formula; space group; system; theory; remark; result
baddeleyite-type hafnium oxide; -; Cr_Hf defect, charge -2, spin 2, about C1 symmetry, nucleus: O with 2 Hf at 1.99 to 2.07 Å and 1 Cr at 2.00 Å, 2.0 Å from the atom with the most spin; DD-PBE0 on HSE06 geometries; the sign means little, as η is near 1; ¹⁷O quadrupolar coupling constant CQ 0.61 MHz
alpha-quartz SiO2; P3221; Ga on Si's site, charge +1, spin 1, about C1 symmetry, nucleus: O with 1 Si at 1.61 Å and 1 Ga at 1.74 Å, 2.86 Å from the atom with the most spin; r2SCAN on HSE06 geometries; HSE06, which gave the structure, may spread the hole too far; "¹⁷O quadrupolar coupling constant CQ -4.82 MHz; net unpaired spin inside the atomic Voronoi polyhedron 0.156 electrons"
α-alumina; R-3c; V_Al defect, charge +1, spin 1, about C1 symmetry, nucleus: O with 4 Al at 1.86 to 1.99 Å, 2.3 Å from the atom with the most spin; r2SCAN on HSE06 geometries; the state is in doubt; "¹⁷O quadrupolar coupling constant CQ 2.93 MHz; net unpaired spin inside the atomic Voronoi polyhedron 0.128 electrons"
hafnium silicate (HfSiO4); I4_1/amd; V_Si defect, charge +1, spin 3/2, about Cs symmetry, nucleus: O with 1 Si at 1.63 Å and 2 Hf at 2.15 to 2.31 Å, 2.19 Å from the atom with the most spin; PBEsol on HSE06 geometries; "this charge is never the stable one; a lower, rearranged state exists; the state is in doubt; the ground state is unsure; the sign means little, as η is near 1"; ¹⁷O quadrupolar coupling constant CQ -4.16 MHz
monoclinic zirconia; P2_1/c; V_O defect, charge +1, spin 1/2, on the O site with 3 Zr at a mean 2.09 Å, about C1 symmetry, nucleus: O with 3 Zr at 2.06 to 2.12 Å, 3.63 Å from the atom with the most spin; r2SCAN on HSE06 geometries; -; "¹⁷O quadrupolar coupling constant CQ 0.81 MHz; net unpaired spin inside the atomic Voronoi polyhedron 0.040 electrons"
IGZO (InGaZnO4); P2/m; nearest-neighbor Li_Zn–Si_Ga pair, Ga and Zn ordered in rows, charge +1, spin 1/2, about C1 symmetry, nucleus: O with 2 Ga at 1.86 to 2.08 Å and 2 Zn at 2.04 to 2.05 Å, 2.68 Å from the atom with the most spin; r2SCAN on HSE06 geometries; -; "¹⁷O quadrupolar coupling constant CQ -2.60 MHz; net unpaired spin inside the atomic Voronoi polyhedron 0.048 electrons"